Task: estimate the r2SCAN result for the Bi_Sn defect (next to 3 Ge and 1 Si) in monoclinic Sn2Ge7Si3 in Cm, #8 (substitution level 1/6).
Answer: computed energy separation between the highest filled and lowest empty states 0.000 eV

Q: What does rVV10 give for the P_S defect (site 2 of 4) in triclinic Hf2S2SeTe in P1, #1 (substitution level 1/8) (remark: doubtful: it relaxed to a cell whose proportions differ from the given one's by over 8%)?
A: The mean density of states in a window of roughly ±0.4 eV centred on E_F is 0.230 states/eV per atom.

Q: What does LAK give for the v_Ba⁰ defect (next to 4 H) in tetragonal Ba8Sb4OH2 in I4/mmm, #139 (supercell of 30 atoms) (remark: doubtful: the moment doesn't fit the electron count, so bands are partly filled on this k-mesh)?
A: The net spin magnetic moment per cell is 1.561 Bohr magnetons and the maximum spin magnetic moment on a single atom is 0.133 Bohr magnetons.

Task: estimate the r2SCAN-L result for orthorhombic Cs2TaBr2Cl2I2 in Fmmm, #69.
Answer: E_mix (ref. Cs2TaCl4I2 and Cs2TaBr4I2, both I4/mmm) -1.368 meV atom⁻¹

Q: What does r2SCAN give for monoclinic RbTl2ClBr2 in Cm, #8?
A: The computed electronic band gap is 3.2 eV.

Q: What does PBEsol give for a (1 0 1)-oriented tetragonal Nb4Sn3 surface in I4/mmm, #139 (slab thickness = 10.6 Å)?
A: The surface energy per unit area is 2.0 J/m².

Q: What does DSH give for triclinic GaSeS in P1, #1?
A: The computed widest DOS gap near the Fermi level E_F is 2.135 eV and the computed energy separation between the highest filled and lowest empty states is 2.135 eV.

Task: estimate the r2SCAN+SOC result for a (10-11)-oriented rhombohedral Li2CaAg2As2 surface in R-3m, #166 (slab thickness = 11.2 Å) (remark: doubtful: it includes the strain energy of another functional's geometry).
Answer: surface energy per unit area 0.9 J/m²